DFT results

| Formula | Space group | System | Functional | Remark | Result |
|---|---|---|---|---|---|
| Mg4In3Ga2 | C2/m | (110) surface, 8.0 Å film | HSE06 | doubtful: the cells may differ in a second way, such as a distortion that only some of them made, so their differences needn't come from the stated change | electronic DOS in a window of about ±0.2 eV centered on the Fermi energy 0.268 states/eV per atom |
| intermetallic Pu2Rh2In | P4/mbm | - | LDA | - | electronic DOS in a window of about ±0.2 eV centered on the Fermi energy 2.803 states/eV per atom; near-EF spin polarization 81.76 %; largest on-site spin moment 4.521 Bohr magnetons |